Relaxed structures from a DFT study of Al on Zr's site next to Al on Zr's site in HfZrO4 (Pc); polar orthorhombic phase, Hf and Zr in alternate (001) planes

They can include metastable forms, forms that only their symmetry keeps from distorting, and reference structures, such as a clean host or a free molecule. Many lattices were held, and may come from another functional. Learned potentials proposed many of the starting structures, and made any amorphous part.

A supercell with the defect (2 Al, 24 Hf, 96 O and 22 Zr atoms, charge -1, net moment 1 μB), relaxed in HSE06:
144
Lattice="-5.2731 -10.1022 5.0861 -5.25 5.0511 -10.1482 5.2808 -5.0511 -10.1641" pbc="T T T"
Al -0.102 -1.218 -17.548
O -1.558 -4.848 -16.628
O -1.408 0.182 -16.455
O -0.72 -2.163 -16.052
Hf -2.468 -6.209 -15.269
Hf 0.125 -3.83 -15.264
Hf -2.448 -1.205 -15.238
O -3.818 -5.235 -13.953
O -1.189 -4.879 -14.02
O -1.169 0.164 -13.951
O -3.803 -0.175 -13.946
O 0.699 -2.869 -13.451
O -1.9 -2.212 -13.47
O -4.561 -7.928 -13.397
O -1.914 -7.225 -13.446
O -4.546 -2.863 -13.412
Zr -2.737 -8.916 -12.688
Zr -5.4 -6.255 -12.667
Zr -0.14 -6.238 -12.702
Zr -2.781 -3.87 -12.686
Zr 2.476 -3.87 -12.685
Zr -0.148 -1.193 -12.684
Zr -2.78 1.18 -12.666
O -4.099 -10.344 -11.522
O -1.408 -9.936 -11.396
O -4.042 -5.241 -11.398
O 1.218 -5.235 -11.397
O -1.412 -4.888 -11.429
O -4.053 -0.168 -11.366
O -1.416 0.172 -11.401
O 3.83 -4.873 -11.337
O -3.357 -7.935 -10.863
O -5.995 -7.275 -10.877
O -0.714 -7.276 -10.875
O -3.345 -2.842 -10.887
O 1.891 -2.836 -10.91
O -6.011 -2.253 -10.926
O -0.729 -2.211 -10.889
O -3.34 2.218 -10.87
Hf -2.442 -11.282 -10.152
Hf -5.089 -8.971 -10.188
Hf -2.431 -6.257 -10.153
Hf 0.245 -8.929 -10.097
Hf 2.836 -6.284 -10.116
Hf -5.08 -3.869 -10.146
Hf 0.197 -3.866 -10.148
Hf -2.451 -1.156 -10.123
Hf -5.064 1.236 -10.062
O -6.257 -0.029 -9.021
O -3.814 -10.279 -8.926
O -1.151 -9.943 -8.872
O -3.793 -5.235 -8.88
O 1.512 -5.22 -8.872
O -6.43 -4.904 -8.884
O -1.162 -4.891 -8.898
O -1.131 0.163 -8.888
O 4.256 -5.263 -8.772
O -3.724 -0.061 -8.841
O -4.546 -7.926 -8.369
O 3.007 -7.66 -8.394
O -1.883 -7.259 -8.362
O 0.717 -2.873 -8.357
O -4.536 -2.842 -8.389
O -1.914 -2.189 -8.36
O -1.934 -12.286 -8.35
O 0.778 -7.907 -8.294
O -7.189 -7.244 -8.336
O -7.184 -2.244 -8.346
O -4.678 2.364 -8.29
Zr -0.142 -11.315 -7.578
Zr -2.784 -8.926 -7.617
Zr -5.399 -6.259 -7.605
Zr -0.143 -6.224 -7.59
Zr -8.071 -3.867 -7.58
Zr -2.785 -3.86 -7.616
Zr 2.512 -3.894 -7.562
Zr -5.431 -1.178 -7.594
Zr -0.142 -1.191 -7.611
Zr -2.803 1.269 -7.556
Al 2.222 -8.998 -7.355
O -4.054 -10.281 -6.345
O 1.16 -10.23 -6.318
O -1.439 -9.926 -6.317
O -9.348 -5.243 -6.331
O -4.048 -5.217 -6.325
O 1.209 -5.232 -6.315
O -6.682 -4.859 -6.322
O -1.418 -4.86 -6.34
O -4.12 -0.138 -6.31
O -1.45 0.181 -6.332
O -0.725 -12.332 -5.8
O -3.349 -7.894 -5.827
O 1.889 -7.926 -5.794
O -5.965 -7.26 -5.805
O -0.728 -7.24 -5.814
O -8.677 -2.825 -5.831
O -3.377 -2.817 -5.836
O 1.9 -2.845 -5.816
O -6.021 -2.183 -5.785
O -0.734 -2.193 -5.797
O -3.373 2.199 -5.754
Hf -2.437 -11.3 -5.073
Hf -5.072 -8.931 -5.064
Hf -7.697 -6.216 -5.064
Hf -2.454 -6.224 -5.072
Hf -5.087 -3.857 -5.068
Hf 0.173 -3.861 -5.06
Hf -2.478 -1.162 -5.067
Hf 0.176 -14.056 -4.986
Hf 0.147 -8.901 -5.033
O -8.896 -5.055 -3.913
O -3.791 -10.284 -3.804
O -1.191 -9.968 -3.789
O -3.791 -5.219 -3.789
O -6.364 -4.891 -3.789
O -1.18 -4.88 -3.821
O -3.839 -0.174 -3.796
O -1.203 0.185 -3.784
O -1.892 -12.397 -3.337
O -4.548 -7.911 -3.286
O -1.912 -7.261 -3.321
O -7.192 -7.22 -3.273
O -4.557 -2.85 -3.302
O 0.704 -2.855 -3.283
O -1.932 -2.187 -3.306
Zr -2.783 -8.904 -2.506
Zr -5.393 -6.235 -2.507
Zr -0.167 -6.222 -2.501
Zr -2.779 -3.856 -2.522
Zr -0.172 -1.189 -2.524
O -1.457 -4.892 -1.286
O -4.066 -10.281 -1.25
O -1.436 -9.953 -1.25
O -4.066 -5.234 -1.201
O -3.399 -2.826 -0.779
O -0.777 -2.249 -0.766
O -3.38 -7.892 -0.731
O -6.024 -7.281 -0.74
Hf -2.457 -11.283 0.028
Hf -5.092 -8.926 0.008
Hf -2.451 -6.198 0.068
O -3.84 -10.278 1.27
O -3.738 -5.16 1.369
O -4.573 -7.902 1.764
